{"compound": "an As vacancy near the interface of Al2O3 on cation-terminated In0.5Ga0.5As(001)", "system": "2.0 Å into the In0.5Ga0.5As from interface 1, the upper cation-terminated (001) face of In0.5Ga0.5As against Al2O3", "method": "TASK", "remark": "one site in one model; one charge is only metastable; includes a wider rearrangement of the stack; the same calculation in HSE06 missed its lab check", "transition level above valence band of In0.5Ga0.5As (+3/+1) [eV]": -0.74, "transition level above valence band of In0.5Ga0.5As (+2/+1) [eV]": -1.32, "transition level above valence band of In0.5Ga0.5As (-1/-2) [eV]": 1.99, "transition level above valence band of In0.5Ga0.5As (-1/-3) [eV]": 1.62, "transition level above valence band of In0.5Ga0.5As (-2/-3) [eV]": 1.24}